Computed values

We ran DFT (PBEsol) on 1T-palladium ditelluride(11-20) (6.1 Å slab) and found that its density of states within about 0.2 eV of the Fermi energy is 0.383 states/eV per atom.
When orthorhombic intermetallic WMo(010) (Cmmm) (8.9 Å slab) is calculated with DFT (PBE), the density of states within about 0.2 eV of the Fermi energy is 0.798 states/eV per atom.
We ran DFT (PBE) on the (100) surface of orthorhombic PtSi (Pnma) (14.0 Å film) and found that its density of states within about 0.2 eV of the Fermi energy is 0.302 states/eV per atom.
When the (11-20) surface of FePtSi4 (R-3m) (7.6 Å film) is calculated with DFT-LDA (remark: doubtful), the density of states within about 0.2 eV of the Fermi energy is 0.514 states/eV per atom.
We ran DFT (PBE) on WGeSi (I4mm) and found that its density of states within about 0.2 eV of the Fermi energy is 0.157 states/eV per atom and its average Fermi velocity is 5.010 10⁵ m/s.
When the (100) surface plane of vanadium dioxide(R) (6.8 Å slab) is calculated with DFT (PBE), the density of states within about 0.2 eV of the Fermi energy is 0.387 states/eV per atom, the DOS spin polarization near EF is 97.00 % and the highest spin moment of any atom is 1.438 μ_B.
We ran revPBE on CaF2-type cobalt disilicide(111) (15.3 Å slab) and found that its density of states within about 0.2 eV of the Fermi energy is 0.466 states/eV per atom.
We ran DFT (PBE) on the (100) surface of Fe3Co2Ni (Cmmm) (5.8 Å film) and found that its density of states within about 0.2 eV of the Fermi energy is 0.954 states/eV per atom, its DOS spin polarization near EF is -65.04 % and its highest spin moment of any atom is 2.942 μ_B.
When a free-standing 2D crystal of orthorhombic molybdenum rhenium sulfide (MoReS4) (Pmmn) (2L) is calculated with rev-vdW-DF2, the density of states within about 0.2 eV of the Fermi energy is 0.471 states/eV per atom.
When Fe2TeSe (R-3m) is calculated with DFT (PBEsol) (remark: doubtful), the density of states within about 0.2 eV of the Fermi energy is 1.176 states/eV per atom and the average Fermi velocity is 2.294 10⁵ m/s.
We ran DFT-LDA on tetragonal intermetallic RhAl3(110) (P4/mmm) (8.1 Å slab) and found that its density of states within about 0.2 eV of the Fermi energy is 0.566 states/eV per atom.
When tetragonal intermetallic TiCo2Al(110) (P4/mmm) (8.3 Å slab) is calculated with vdW-DF-cx, the density of states within about 0.2 eV of the Fermi energy is 0.453 states/eV per atom.
We ran DFT (PBEsol) on a (001) slab of intermetallic CoPt (film thickness ~9 Å, {311}-oriented with respect to the parent cubic axes, Pd in place of the outermost Pt) and found that its density of states within about 0.2 eV of the Fermi energy is 1.302 states/eV per atom, its DOS spin polarization near EF is -73.74 % and its highest spin moment of any atom is 1.948 μ_B.
We ran vdW-DF-C09 on trigonal tantalum vanadium carbide (Ta2VC3) (P-3m1) and found that its density of states within about 0.2 eV of the Fermi energy is 0.400 states/eV per atom.
We ran DFT (PBE) on tetragonal intermetallic Ti2MnCo(110) (P4/mmm) (8.4 Å slab) and found that its density of states within about 0.2 eV of the Fermi energy is 0.826 states/eV per atom, its DOS spin polarization near EF is -37.31 % and its highest spin moment of any atom is 2.083 μ_B.
We ran vdW-DF-cx on tetragonal intermetallic TiAl2(001) (I41/amd) (12.2 Å slab) and found that its density of states within about 0.2 eV of the Fermi energy is 0.481 states/eV per atom.